{"formula": "Pt2AgAu3", "sg": "Amm2", "case": "(100) facet, slab: large", "xc": "BEEF-vdW, on RPBE's structures", "ΔE_OH* (BEEF-vdW) [eV]": 1.01, "ΔE_OOH* (BEEF-vdW) [eV]": 3.92, "E_ads(OH) − E_ads(OOH) (BEEF-vdW) [eV]": -2.90}
{"formula": "Pt6GaO8", "sg": "Fm-3m", "case": "(111) facet, slab: large", "xc": "BEEF-vdW, on RPBE's structures", "ΔE_OH* (BEEF-vdW) [eV]": -0.05}
{"formula": "BaPd6O8", "sg": "Fm-3m", "case": "(111) facet, slab: large", "xc": "BEEF-vdW, on RPBE's structures", "ΔE_OH* (BEEF-vdW) [eV]": 0.63, "ΔE_OOH* (BEEF-vdW) [eV]": 3.48, "E_ads(OH) − E_ads(OOH) (BEEF-vdW) [eV]": -2.85}
{"formula": "RhPt2Sn4", "sg": "R-3m", "case": "(0001) surface", "xc": "BEEF-vdW, on RPBE's structures", "ΔE_OH* (BEEF-vdW) [eV]": -0.12, "ΔE_OOH* (BEEF-vdW) [eV]": 3.09, "E_ads(OH) − E_ads(OOH) (BEEF-vdW) [eV]": -3.22}